Simulation summary

Compound	Case	Theory	Remark	Result
a-InGaZnO (In:Ga:Zn = 1:4:1)	O atom (bonded to 1 In and 2 Ga; 2.83 Å from the defect) at an O vacancy (charge +2; the missing O was bonded to 1 In, 2 Ga and 1 Zn; nearest metals Ga at 1.9 Å, Zn at 2.2 Å, In at 2.3 Å, Ga at 2.4 Å and Ga at 3.5 Å)	HSE06 on r2SCAN geometries	such values missed their lab check; a learned potential made the glass; includes a lasting rearrangement of the glass	C_Q (e²qQ/h) of ¹⁷O 5.76 MHz
the first intermediate in the aqueous cleavage of the Si-N bond of Si(OSiH3)3-NHSiH3 (a cluster model of silicon oxynitride) by H2F3⁻	3 further explicit waters, etchant at 1 mol/L, associative path; at this point: adduct	ωB97M-V/SMD//B3LYP-D4	-	Si-N WBO (bond to leaving group) 0.71; IAO net charge q(Si) of the central atom 1.84 e; IAO partial charge of the leaving nitrogen atom -1.16 e; Wiberg bond index of the newly formed Si–F bond 0.42
amorphous SiO2 with a surface OH concentration of 4.1 × 10¹⁴ cm⁻²	etch step (*O)2SiF2 + HF(g) + NH3(g) → (*O)SiF3 + *OH + NH3(g) (HF breaking the Si-O back bond, with NH3 as the proton's relay; once the site has reacted with 1 HF), four-coordinate silicon site, initial bond distances 1.57 and 1.58 Å to fluorine, 1.59 and 1.61 Å to oxygen, 1.45 nm² cell	rev-vdW-DF2//r2SCAN+rVV10	not checked against measurements; a proton is already shared or passed in the adsorbed state; one patch of a glass that a learned potential made; one site of one small amorphous model; the surface is metastable, as it has a lower form	E_coads of both molecules before reaction (negative if bound) -1.80 eV
monoclinic Ga2O3	V_Ga-In_Ga complex, charge -1, spin 1, on the Ga site with 4 O at a mean 1.84 Å and the Ga site with 6 O at a mean 2.00 Å, about Cs symmetry, nucleus: O with 4 Ga at 1.87 to 2.10 Å, 9.73 Å from the atom with the most spin, mean of 2 alike	DD-PBE0 on HSE06 geometries	-	isotropic ¹⁷O HFCC -2.37 MHz; axial component of the ¹⁷O hyperfine tensor, (A∥ − A_iso)/2 -2.39 MHz; ¹⁷O quadrupole coupling constant -2.28 MHz; site spin magnetisation (Voronoi-cell integration) 0.024 electrons
the transition state of the gas-phase protolysis GeCl2(OH)2 + H2O → GeCl(OH)3 + HCl	singlet path	ωB97X-D3(BJ)	-	forming H–Cl bond length 1.84 Å; forming-bond H-Cl Mayer BO 0.28
amorphous In-Zn oxide (In:Zn = 1:3)	Zn atom (bonded to 4 O; 3.12 Å from the defect) at two interstitial H from a split H2 (charge 0; as one H on metal and a hydroxyl; the metals nearest to either H are Zn at 1.6 Å, Zn at 2.3 Å, Zn at 2.4 Å, Zn at 2.4 Å and Zn at 2.6 Å)	r2SCAN	such values missed their lab check; a learned potential made the glass	⁶⁷Zn quadrupolar coupling constant C_Q -14.9 MHz; asymmetry ηQ of the quadrupole coupling tensor 0.68
bare tetragonal SrTiO3(001), TiO2-ended	ordered monolayer of C6H6O (R-OH → RO* + H*, R = phenyl, H* on a surface anion), packing density 3.3 molecules/nm², 1 per supercell	optB88-vdW on rev-vdW-DF2 geometries	not checked against measurements	SAM formation energy per molecule vs the unfunctionalized surface and gas-phase precursor (negative if exothermic) -1.92 eV
Hf0.5Zr0.5O2:Zn,W (6.25 and 6.25 cat%, respectively) in the monoclinic P21/c phase	cell and ions relaxed to zero stress, single Hf14Zr14Zn2W2O64 SQS cell	r2SCAN+rVV10	-	direction-averaged clamped-strain static permittivity 20.0; smallest principal component of the clamped static dielectric tensor 16.4; intermediate principal static dielectric constant at constant strain 21.2; highest principal static k value at fixed strain 22.3